Computed values

When the neutral point defect Ga_{Al} (site 1 of 7) in GaAl7N4P4 (space group #8) (48-atom host supercell, chemical potentials taken from the elemental phases) is calculated with HSE06 (remark: doubtful: it includes the strain energy of another functional's geometry), the formation energy E_f is 1.54 eV.